Calculated properties

TaNb (space group P4/nmm), (210) surface by r²SCAN -> work function 4.0 eV
Ge4Se7F2 (space group C2221) by r2SCAN+rVV10 -> formation energy -0.7 eV/atom
LaPt3Be2 (space group P6/mmm) by r²SCAN -> shear modulus 85 GPa, Young's modulus 218 GPa
LaThNiN (space group #63) by DFT-LDA -> volume 18 Å³/atom
ThFe₅ (213̄1) surface (space group #191) by r²SCAN -> surface energy 2.1 J/m2
Li₂W₂O₇ (001) surface (space group #2) by r²SCAN -> ionization potential 8.5 eV
Pd₁₆BeBi₇ (space group #2) by GGA-PBEsol -> formation energy -0.3 eV/atom
cubic Laves phase ScNi₂ (111) surface, spin-paired calculation by r²SCAN -> surface energy 2.1 J/m2
LaW4B4 (space group P42/n), (310) surface by r²SCAN -> work function 4.1 eV
ZrTa₂O₇ (space group #15), interstitial hydrogen by the study of a defect in DD-RSH-CAM (with r2SCAN's lattice and size correction) -> defect's donor level by DD-RSH-CAM, below the conduction-band bottom 0.77 eV, defect's acceptor level by DD-RSH-CAM, above the valence-band top 5.17 eV, defect's deepest level by DD-RSH-CAM, from the nearer band edge 0.77 eV, formation energy of interstitial H⁺ at the valence-band top, from H2 gas, by DD-RSH-CAM -3.42 eV
V₂O₅ (space group #43) by r2SCAN+rVV10 -> density 2.70 g/cm³, energy above competing phases 83 meV/atom, cohesive energy 5.87 eV/atom [experimental value: V2O5 (orthorhombic, Pmmn): density 3.35 g/cm³, cohesive energy 3802 kJ/mol (atomization energy at 0 K)]
Be₂GaSi₂N₅ (space group #20) by r²SCAN -> formation energy -1.2 eV/atom
Zr₂Fe₃Co (202̄5) surface (space group #166) by r²SCAN -> work function 3.8 eV
ScHf2Ge4VSe12 (space group P312) by r2SCAN+rVV10 (remark: the magnetic order is undecided) -> magnetic moment 0.1 μB/atom
Sr₂FeCrO₈ (space group #2) by r²SCAN -> formation energy -2.2 eV/atom
Cu₅CdSi₈O₂₀(OH)₄ (space group #2) by r2SCAN+U+rVV10 -> volume 11 Å³/atom
Ba₄In₂Te₂S₅ (space group #127) by r2SCAN+rVV10 -> formation energy -1.8 eV/atom
YAgSb₂ (space group #129) by r²SCAN -> density 7.42 g/cm³, energy above competing phases -3 meV/atom, cohesive energy 3.72 eV/atom, states at Fermi level 0.27 per eV per atom
InSb2Se3S3 (space group P-31m) by r2SCAN+rVV10 -> bulk modulus 31 GPa
NbSiSb (space group #129) by r²SCAN -> bulk modulus 142 GPa
CoRuCu (space group P3m1) by r²SCAN -> formation energy 0.2 eV/atom
Hg₂(SH)SCl (space group #11) by HSE06+D3 -> volume 23 Å³/atom
Li₂MgPd₂ (space group #164) by r²SCAN -> bulk modulus 47 GPa
Sr4Ca2Hf3O10S2 (space group P21/c) by r²SCAN -> electronic permittivity by r2SCAN 4.09